Computed values

With PBE, we obtain for YMnAl3 (Pnma) a largest local magnetic moment (spin contribution) of 1.990 Bohr magnetons.
With PBE, we obtain for HfZrBr8 (P2) (remark: doubtful) a direction-averaged hole mass m_h (harmonic mean) of 1.373 m0.
With PBE, we obtain for Si3C (R3m, no. 160) a V/N of 14.9 Å3/atom.
With r²SCAN, we obtain for ordered PbGe0.5Si2.5 (Cm, no. 8) a minimum first-shell coordination distance d_min of Si of 2.413 angstrom and a first-shell Si bond distance (max.) of 2.618 angstrom.